First-principles data

compound & system & functional & remark & result \\
\hline
amorphous Si62B32Sr6 oxide & - & r2SCAN with HSE06's shift & a learned potential made the glass & calculated Tauc gap 7.466 eV; refractive index at 633 nm 1.485 \\
a-O-Zr (33.3 at.% Zr, balance O) & W(Zr), mean over sites & hybrid DFT (HSE06) & this method missed its lab check; a learned potential made the glass; only 2 of 6 sites gave a value & vertical level above valence band (charge 0 to -1) 5.12 eV; vertical level below conduction band (charge 0 to -1) 0.19 eV \\
a-Bi0.21Si0.1Te0.69O1.9 & - & r2SCAN+rVV10 & a learned potential made the glass; this method failed its lab check; its conductivities tend to be low & Allen-Feldman thermal conductivity (600 K) 0.536 W/(m K) \\
amorphous W67Ni33 & - & DFT (r2SCAN) & a learned potential made the glass; some cells are partly ordered; this method failed its lab check & total thermal conductivity at 300 K 5.84 W/(m K); electronic thermal conductivity at 300 K 5.29 W/(m K); vibrational thermal conductivity at 300 K 0.56 W/(m K) \\
a-Zn0.35Si0.3W0.2Sn0.15O1.85 & - & r2SCAN+rVV10 & a learned potential made the glass & density 4.82 g/cm³ \\
a-Ga0.91Mg0.09O1.45 & - & r2SCAN+rVV10 & a learned potential made the glass & mean Born charge (Ga) 2.91 e; mean Born charge (Mg) 2.13 e; mean Born charge (O) -1.95 e \\
amorphous silicon-hydrogen (88 at.% Si and 12 at.% H, 2.281 g/cc) & - & r2SCAN+rVV10 & a learned potential made the glass & pressure 2.6 GPa \\
amorphous Hf85Al15 oxide & - & r2SCAN+rVV10 & a learned potential made the glass & harmonic heat capacity (100 K) 0.118 J/(g K); harmonic heat capacity (150 K) 0.177 J/(g K); harmonic heat capacity (200 K) 0.225 J/(g K); harmonic heat capacity (250 K) 0.262 J/(g K); harmonic heat capacity (300 K) 0.290 J/(g K); harmonic heat capacity (400 K) 0.325 J/(g K) \\